Compound, Symmetry, Case, Theory, Remark, Result
am-InGaZnO4, -, "O atom (bonded to 2 In and 2 Ga; 3.45 Å from the defect) at an O vacancy (charge +2; the missing O was bonded to 3 In and 1 Zn; nearest metals In at 2.2 Å, In at 2.4 Å, Zn at 2.5 Å, In at 2.5 Å and Zn at 3.1 Å)", LAK on r2SCAN geometries, such values missed their lab check; a learned potential made the glass, quadrupole coupling C_Q of ¹⁷O -1.80 MHz
GaAl7N8 (gallium aluminum nitride), No. 8, "substitutional molybdenum impurity at the aluminum site (Mo_Al), ordered compound, not a random alloy, Wyckoff site 4b, 4 × N at d_avg = 1.89 Å", DD-RSH-CAM, -, zero phonon line (electron capture at charge +2) 4.03 eV; relaxation energy (electron capture at charge +2) 0.76 eV; mean phonon energy (electron capture at charge +2) 97 meV; lower bound on the Huang Rhys factor (electron capture at charge +2) 7.8; classical barrier to nonradiative capture (electron capture at charge +2) 3.55 eV; emission peak if radiative (electron capture at charge +2) 3.28 eV
"fluorinated α-Al2O3(0001), with 15.3 bridging F per nm²", -, "etch step *AlF3 + HCl(g) → *AlF3-Cl + H (on 1 O) (HCl splitting its H-Cl bond), 1.37 nm² cell", r2SCAN+rVV10, a surface atom is also pulled from its site; the reacting atom has left the lattice, length of the new Al-Cl bond in the product 2.05 Å
"Ir–Pt pair (neutral atoms, isolated)", -, "CM-frame energies, classical scattering off the repulsive wall of the lowest electronic state found", scalar-relativistic ωB97M-V, not checked against measurements, momentum-transfer cross section (at 100 eV) 5.41 Å²; momentum-transfer cross section (at 300 eV) 3.70 Å²; momentum-transfer cross section (at 1000 eV) 2.25 Å²; momentum-transfer cross section (at 3000 eV) 1.33 Å²
lone Cu adatom on Cu(100) precovered with 0.25 ML of N, -, -, r2SCAN+rVV10, this method missed its lab check on metal adatoms; the added element's arrangement is assumed, adsorption energy from the free atom (negative if bound) -3.102 eV
bare TiN(100), -, "reaction MoCl5 → MoCl4* + Cl* at a full inhibitor layer of pyrrole (bound by pyrrole → C4H4N* + ½ H2; 3.9 per nm²), less one molecule per cell,, 1.78 nm² cell, gas at 10 Pa", transition-state theory on r2SCAN+rVV10, "not checked against measurements; from a constrained structure, not a true saddle; the inhibitors move aside, over an unknown barrier; with estimated vibrations", "log10 of the reverse rate constant in s⁻¹ (400 °C) 10.2; log10 of the forward rate per site in s⁻¹, ignoring the reverse reaction (400 °C) 4.1"
Al3Zr, I4/mmm, "randomly placed interstitial O atoms, D023 structure, 5.8 per 100 lattice sites", PBEsol, -, typical distance from O to the nearest O 3.31 Å; typical distance from O to the nearest Zr 2.18 Å; typical distance from O to the nearest Al 1.83 Å; typical distance from Zr to the nearest Zr 3.96 Å; typical distance from Zr to the nearest Al 2.81 Å; typical distance from Al to the nearest Al 2.84 Å
"Hf0.5Zr0.5O2:(Ta,N) in the polar Pca2₁ phase, 3.12% cation-site Ta and 1.56% anion-site N", -, "at zero stress, single quasirandom Zr16Hf15TaO63N supercell without domain walls, tensor axes: 1 long axis, 3 along P (P = 0 in fluorite)", r2SCAN+rVV10, not checked against measurements, elastic constant C11 392 GPa; elastic constant C22 406 GPa; elastic constant C33 396 GPa; elastic constant C23 132 GPa; elastic constant C13 115 GPa; elastic constant C12 151 GPa